Simulation summary

Compound; Symmetry; Case; Method; Result
MgHf3N4; P63/mmc; wavelength: 633, thickness: 10; r2SCAN, for the best-conducting or the mean polarisation; photon energy at which the interband ε2 reaches 1 for the best-conducting or the mean polarization 0.47 eV
DyMg2S3; P-3m1; -; r2SCAN+rVV10, for the best-conducting or the mean polarisation; "photon energy at which the interband ε2 reaches 1 for the best-conducting or the mean polarization 1.89 eV; lowest plasmon energy for the electric field along the most conductive direction or averaged over directions 1.68 eV"
Li2Ca6Sc4O11; P-3m1; -; r2SCAN, for the best-conducting or the mean polarisation; "photon energy at which the interband ε2 reaches 1 for the best-conducting or the mean polarization 0.38 eV; lowest plasmon energy for the electric field along the most conductive direction or averaged over directions 0.72 eV"
SrYHf2N4; Imma; -; r2SCAN, for the best-conducting or the mean polarisation; "photon energy at which the interband ε2 reaches 1 for the best-conducting or the mean polarization 1.13 eV; lowest plasmon energy for the electric field along the most conductive direction or averaged over directions 1.78 eV"
Ca3YO4; Pm-3m; -; r2SCAN, for the best-conducting or the mean polarisation; "photon energy at which the interband ε2 reaches 1 for the best-conducting or the mean polarization 1.10 eV; lowest plasmon energy for the electric field along the most conductive direction or averaged over directions 2.32 eV"
Sr3YO4; Pm-3m; -; r2SCAN, for the best-conducting or the mean polarisation; "photon energy at which the interband ε2 reaches 1 for the best-conducting or the mean polarization 1.32 eV; lowest plasmon energy for the electric field along the most conductive direction or averaged over directions 2.14 eV"
Ba2PbBiO6; R-3; -; r2SCAN+rVV10, for the best-conducting or the mean polarisation; "photon energy at which the interband ε2 reaches 1 for the best-conducting or the mean polarization 0.57 eV; lowest plasmon energy for the electric field along the most conductive direction or averaged over directions 1.58 eV"
BaGaN; P4/nmm; -; r2SCAN, for the best-conducting or the mean polarisation; "photon energy at which the interband ε2 reaches 1 for the best-conducting or the mean polarization 0.76 eV; lowest plasmon energy for the electric field along the most conductive direction or averaged over directions 0.63 eV"
C17H50Br; P1; -; r2SCAN, for the best-conducting or the mean polarisation; photon energy at which the interband ε2 reaches 1 for the best-conducting or the mean polarization 0.49 eV
AsSe2; P-3m1; -; r2SCAN, for the best-conducting or the mean polarisation; photon energy at which the interband ε2 reaches 1 for the best-conducting or the mean polarization 0.38 eV
Sr3LaCu2Al2O10; P21; wavelength: 555, thickness: 200; r2SCAN, for the best-conducting or the mean polarisation; photon energy at which the interband ε2 reaches 1 for the best-conducting or the mean polarization 0.55 eV
CaNd2NS2; P-3m1; -; r2SCAN, for the best-conducting or the mean polarisation; photon energy at which the interband ε2 reaches 1 for the best-conducting or the mean polarization 1.02 eV
Ba5Bi6O18; R3m; -; r2SCAN, for the best-conducting or the mean polarisation; "photon energy at which the interband ε2 reaches 1 for the best-conducting or the mean polarization 0.69 eV; lowest plasmon energy for the electric field along the most conductive direction or averaged over directions 1.24 eV"
MgZr2N3; P-3m1; -; r2SCAN+rVV10, for the best-conducting or the mean polarisation; photon energy at which the interband ε2 reaches 1 for the best-conducting or the mean polarization 1.38 eV
rock-salt ThN; Fm-3m; -; r2SCAN, for the best-conducting or the mean polarisation; "photon energy at which the interband ε2 reaches 1 for the best-conducting or the mean polarization 1.28 eV; lowest plasmon energy for the electric field along the most conductive direction or averaged over directions 2.72 eV"
InSnO2; I4mm; -; r2SCAN, for the best-conducting or the mean polarisation; "photon energy at which the interband ε2 reaches 1 for the best-conducting or the mean polarization 0.91 eV; lowest plasmon energy for the electric field along the most conductive direction or averaged over directions 1.87 eV"